DFT results

α-cristobalite SiO2(101) with a surface NH2 density of 4.9 nm⁻², band of the symmetric N-H stretch of NH2 bonded to Hf and Si (one mode per cell) at the reacting site after the step N-H* + HfCl4 → N-HfCl3* + HCl, 1.6 nm² per periodic cell by HSE06-D3(BJ) (remark: not checked against measurements; one of several forms of this termination; the product may have lower forms) → infrared intensity (per cell, field normal to the surface) 2.0 km/mol
otherwise hydrogen-terminated Si(110) surface, band of the Si-H stretch of SiH bonded to three Si (one mode per cell) at the reacting site after the step GeH4(g) → GeH3* + H* (at two bonded surface atoms (bare Si and bare Si)), 1.3 nm² per periodic cell by r2SCAN+rVV10 (remark: not checked against measurements; this method's intensities are noisy on Si and Ge, and weak ones by twofold or more; the product may have lower forms) → infrared intensity (per cell, field normal to the surface) 7.3 km/mol